r²SCAN+rVV10 predicts that a Eu11Zn6Sb12(201) slab (C2/m, no. 12) has a work function φ of 4.05 eV.

r2SCAN meta-GGA gives a GdHfRh2(110) slab (P4/mmm, no. 123) a specific surface energy of 1.37 J m-2.

r2SCAN meta-GGA predicts that the neutral V(Ga) defect in LaAu6Ga4 (P-6m2, no. 187) has a net magnetic moment of the vacancy supercell relative to the pristine supercell of 0.00 μB.

r²SCAN+rVV10 predicts that PrLuSe3 (Pnma, no. 62) has a formation energy from the elements of -2.16 eV/atom.

r²SCAN+rVV10 gives the (100) surface of HgGeTe (Imm2) a work function φ of 4.45 eV.

r²SCAN, against HSE06's band edges predicts that the Mn(Ga) defect in HgGa4P4Se (R3m, no. 160) has an acceptor level above the VBM of 0.12 eV and an ionisation energy of the defect's deepest level with respect to the closer band edge of 0.12 eV.

r²SCAN+rVV10 predicts that CaY2O4 (Fd-3m, no. 227) has a CB to CB+1 separation ΔE at the CBM k-point of 0.00 eV, a smallest energy separation to the next band among states near the valence band maximum of 0.00 eV, a lowest hole effective mass in any crystal direction of 1.98 m₀, a hole effective mass in the heaviest direction of 1.98 m₀, a magnitude of the exchange splitting of the valence band edge of 0.00 eV and a splitting between the top two valence bands at the VBM of 0.00 eV.

r2SCAN meta-GGA predicts that La8MnIr24Ga15 (Cmm2) (remark: the magnetic order is undecided) has a total magnetic moment per atom of 0.07 μB per atom.